Calculated properties

Calculations on a monoclinic intermetallic WMo3(1 0 0) slab (#12) (terminated by WMo3 over WMo3) with DFT (r2SCAN) yield a half the trace of the surface stress tensor (tensile positive) of 3.6 N/m.
Calculations on a Rh-site vacancy in orthorhombic BaRh2Ge4S6 (#61) (in the growth that favours it most) with r2SCAN with HSE06 band edges yield a defect formation energy of the +1 charge state for E_F at the valence band edge of 1.62 eV, a defect formation energy of the 0 charge state for E_F at the valence band edge of 2.50 eV, a defect formation energy of the -1 charge state for E_F at the valence band edge of 3.43 eV, a defect formation energy of the -2 charge state for E_F at the valence band edge of 4.88 eV and a defect formation energy of the -3 charge state for E_F at the valence band edge of 6.41 eV.
Calculations on a substitutional Mg impurity at the Al site in triclinic K3AlAs2 (potassium aluminum arsenide) (#2) (site 2i at 0.43 0.28 0.08, in the growth that favours it most) with r2SCAN+rVV10 with HSE06 band edges (remark: further charges may be stable) yield a defect formation energy of the 0 charge state for E_F at the valence band edge of 0.54 eV and a defect formation energy of the -1 charge state for E_F at the valence band edge of 0.90 eV.
Calculations on a (0001)-oriented surface of trigonal LaMgPd2Ge2 (lanthanum magnesium palladium germanide) (#164) (terminated by a half layer of La over Ge) with DFT (r2SCAN) yield a specific surface energy of 1.38 J m⁻².